Computed values

Task: estimate the DFT (r2SCAN) result for ordered SrGe1.5Si0.5 (Fmmm).
Answer: mean Bader atomic volume of strontium 20.1 Å^3, mean Bader atomic volume of germanium 28.7 Å^3 and mean Bader atomic volume of silicon 25.6 Å^3

Task: estimate the r2SCAN+U result for FeVO4 (Pnc2).
Answer: mean Bader atomic volume of iron 7.6 Å^3, mean Bader atomic volume of vanadium 6.4 Å^3 and mean Bader atomic volume of oxygen 11.6 Å^3

Q: What does DFT (r2SCAN) give for Ge1 Ti1 (Pnma)?
A: The mean Bader atomic volume of titanium is 11.1 Å^3 and the mean Bader atomic volume of germanium is 20.7 Å^3.

Q: What does DFT (r2SCAN) give for V2RhPd2Pt (Pmc21)?
A: The mean Bader atomic volume of vanadium is 9.8 Å^3, the mean Bader atomic volume of rhodium is 15.6 Å^3, the mean Bader atomic volume of palladium is 16.2 Å^3 and the mean Bader atomic volume of platinum is 18.3 Å^3.

Task: estimate the r2SCAN+U result for Co1 O24 P6 Ti3 V2 (P1).
Answer: mean Bader atomic volume of cobalt 8.8 Å^3, mean Bader atomic volume of titanium 6.9 Å^3, mean Bader atomic volume of vanadium 11.7 Å^3, mean Bader atomic volume of phosphorus 2.8 Å^3 and mean Bader atomic volume of oxygen 15.2 Å^3

Task: estimate the r2SCAN+rVV10 result for Cr1 S6 Ti2 (C2/m).
Answer: mean Bader atomic volume of chromium 9.1 Å^3, mean Bader atomic volume of titanium 8.6 Å^3 and mean Bader atomic volume of sulfur 24.4 Å^3

Task: estimate the DFT (r2SCAN) result for Au6 Pd2 Pt1 (C2/m).
Answer: mean Bader atomic volume of palladium 15.5 Å^3, mean Bader atomic volume of platinum 17.3 Å^3 and mean Bader atomic volume of gold 17.2 Å^3

Task: estimate the DFT (r2SCAN) result for Li2 O2 (R3m).
Answer: mean Bader atomic volume of lithium 2.8 Å^3 and mean Bader atomic volume of oxygen 13.4 Å^3

Task: estimate the r2SCAN+rVV10 result for Br2 Co1 Th2 (C2/m).
Answer: mean Bader atomic volume of cobalt 22.2 Å^3, mean Bader atomic volume of thorium 24.2 Å^3 and mean Bader atomic volume of bromine 36.0 Å^3

Q: What does DFT (r2SCAN) give for Hf1 Mg1 Rh1 Ru1 (F-43m)?
A: The mean Bader atomic volume of magnesium is 5.1 Å^3, the mean Bader atomic volume of hafnium is 13.1 Å^3, the mean Bader atomic volume of ruthenium is 22.6 Å^3 and the mean Bader atomic volume of rhodium is 22.5 Å^3.

Q: What does DFT (r2SCAN) give for Ga3 Ge1 Sr2 (Pmm2)?
A: The mean Bader atomic volume of strontium is 20.6 Å^3, the mean Bader atomic volume of gallium is 26.5 Å^3 and the mean Bader atomic volume of germanium is 30.6 Å^3.

Q: What does DFT (r2SCAN) give for Na14Al4O13 (P21/c)?
A: The mean Bader atomic volume of sodium is 9.2 Å^3, the mean Bader atomic volume of aluminum is 3.5 Å^3 and the mean Bader atomic volume of oxygen is 20.8 Å^3.

Task: estimate the DFT (r2SCAN) result for Ni1 Rh4 Sn1 Zn2 (P4/mmm).
Answer: mean Bader atomic volume of nickel 10.8 Å^3, mean Bader atomic volume of rhodium 16.3 Å^3, mean Bader atomic volume of zinc 10.6 Å^3 and mean Bader atomic volume of tin 14.1 Å^3

Q: What does DFT (r2SCAN) give for Co1 Mn2 Ti1 (F-43m)?
A: The mean Bader atomic volume of titanium is 10.2 Å^3, the mean Bader atomic volume of manganese is 13.8 Å^3 and the mean Bader atomic volume of cobalt is 16.0 Å^3.

Q: What does r2SCAN+rVV10 give for C10H22MgO2 (C2/c)?
A: The mean Bader atomic volume of magnesium is 6.1 Å^3, the mean Bader atomic volume of hydrogen is 6.9 Å^3, the mean Bader atomic volume of carbon is 9.5 Å^3 and the mean Bader atomic volume of oxygen is 13.8 Å^3.

Q: What does r2SCAN+rVV10 give for C22H34N2Ni2O20 (P-1)?
A: The mean Bader atomic volume of nitrogen is 10.3 Å^3, the mean Bader atomic volume of hydrogen is 3.5 Å^3, the mean Bader atomic volume of nickel is 9.4 Å^3, the mean Bader atomic volume of carbon is 8.1 Å^3 and the mean Bader atomic volume of oxygen is 16.7 Å^3.